Calculated properties

In experiments on AlN (P63mc), the ionisation energy is 9.5 eV (air-exposed epitaxial film, unchanged after sputter and anneal, synchrotron ARUPS). r²SCAN gives w-aluminium nitride(10-10) (16.2 Å slab) an IP of 5.8 eV.
HSE06@PBE predicts that monoclinic gallium sesquisulfide(010) (9.8 Å slab) has an IP of 6.9 eV.
DFT-LDA predicts that a two-dimensional (2D) nanosheet of boron nitride (BN) has an IP of 6.2 eV.
RPBE predicts that the (001) surface of GeSiO4 (P21/c) (9.4 Å film) has an IP of 7.0 eV.
DFT-LDA predicts that a two-dimensional (2D) nanosheet of monoclinic CdH4O4Zn (P2/m, monoclinic) (2L) has an IP of 4.2 eV.
GGA-PBE gives tetragonal InN5Sc3Y(110) (I4mm, tetragonal) (4.6 Å slab) an IP of 3.2 eV.
r²SCAN predicts that the (001) surface of CdAs (Pbca) (12.3 Å film) has an IP of 4.7 eV.
PBE+D3(BJ) gives a sheet of Janus PtSSe (P3m1) (1 layer) (remark: doubtful) an IP of 6.3 eV.
HSE predicts that a (11-20) slab of rhombohedral bismuth arsenide (BiAs) (R3m, rhombohedral) (16.7 Å slab) (remark: doubtful: the k-points may have missed a band edge, or a crossing of bands) has an IP of 4.8 eV.
GGA-PBE gives trigonal CaMg2Sb2(10-11) (P-3m1, trigonal) (17.7 Å slab) an IP of 5.0 eV.
HSE06@PBE gives a two-dimensional (2D) nanosheet of orthorhombic Al2ClP (Pmn2_1, orthorhombic) (1-layer) an IP of 6.4 eV.
PBE+D3(BJ) predicts that a (0001) slab of lonsdaleite (carbon) (H-terminated 6.2 Å slab) has an IP of 3.6 eV.